Computed values

Task: estimate the RPBE//rev-vdW-DF2 result for the reaction cyclo[C(CH2CH3)(SiCl)CHCHCHCH]* → (EtCp)* + SiCl* on Si-terminated NiSi2(111) (remark: no saddle, as the path falls straight to the products).
Answer: forward barrier on the proposed reaction coordinate, measured from the adsorbed reactant 0.23 eV